Computed values

According to mBEEF, Ti6Al2C (Fm-3m) has a magnetic moment of 0.24 μB/atom.

At the PBEsol level, a (10-11) film of Ba2Sr7 (about 10 Å thick ({811} on the underlying cubic axes), with Eu for the outermost Sr) shows a magnetic moment of 0.83 μB/atom.